First-principles data

Compound	Case	Functional	Remark	Result
SiHCl₂ on the Si-terminated (112) surface of tetragonal MoSi₂ bearing 2.4 (CH₃)₃CN species per nm²	1.65 nm² cell	rev-vdW-DF2	the layer rearranges into a higher form than its reference, and a lower one may exist	Bader charge on the adsorbate (net) -0.34 e; work function shift upon adsorption 0.42 eV; highest-frequency harmonic mode of the adsorbate 2169 cm^-1
CH₃O on Mo(110) with 7.1 preadsorbed CO per nm²	1.12 nm² cell	rev-vdW-DF2	-	Bader charge on the adsorbate (net) -0.51 e; work function shift upon adsorption -0.46 eV; highest-frequency harmonic mode of the adsorbate 3089 cm^-1
CHOH on Ir(111) with 3.9 preadsorbed CO per nm²	1.03 nm² cell	rev-vdW-DF2	-	Bader charge on the adsorbate (net) 0.13 e; work function shift upon adsorption -0.24 eV; highest-frequency harmonic mode of the adsorbate 3256 cm^-1
MeOH adsorbed on fluorinated wurtzite ZnO(0001), with 5.6 bridging F per nm²	coverage 0.92 per nm², intact	r2SCAN+rVV10	the slab has an unscreened polarization field; a bond of the surface opens	Bader charge on the adsorbate (net, positive for electron loss) 0.05 e; VL shift upon adsorption -0.07 eV
Ni(CH2CHCH2)Cp adsorbed on Ni/Si-terminated NiSi(111) precovered with 5.2 Cl per nm²	1.16 nm² cell	rev-vdW-DF2	the search may have missed a lower arrangement of the layer	Bader charge on the adsorbate (net) 0.27 e; work function shift upon adsorption -1.05 eV; highest-frequency harmonic mode of the adsorbate 3163 cm^-1
Ti(CH2)(CH3)Cp2 adsorbed on Si/Ti-terminated C54-TiSi2(131) (axes a < b < c)	-	rev-vdW-DF2	an adsorbate's ring lies on the surface, and has nearly left its metal	Bader charge on the adsorbate (net) -2.23 e; adsorbate-induced work function change, one adsorbate per 1.84 nm² -0.49 eV
Ru(C6H6)(chd) adsorbed on Ru(10-15) precovered with 5.9 O per nm²	1.69 nm² cell, chd: 1,3-cyclohexadiene	rev-vdW-DF2	the layer rearranges into a higher form than its reference, and a lower one may exist; an adsorbate's ring lies on the surface, and has nearly left its metal; the search may have missed a lower arrangement of the layer	Bader charge on the adsorbate (net) -0.05 e; work function shift upon adsorption -0.99 eV; highest-frequency harmonic mode of the adsorbate 3099 cm^-1
AlMe2(OiPr) adsorbed on Si(100)-(2×1), with one NH2 and one H on each dimer, and every NH2 on the same side of the row	coverage 0.85 per nm², intact	r2SCAN+rVV10	-	Bader charge on the adsorbate (net, positive for electron loss) -0.01 e; VL shift upon adsorption 0.62 eV